First-principles data

Calculations on the (100) facet of cubic Laves phase LaOs₂ with DFT-r2SCAN yield a work function of 3.19 eV.

Calculations on the (100) facet of orthorhombic Fe1 Mn3 (Immm) with DFT-r2SCAN yield a work function of 3.82 eV.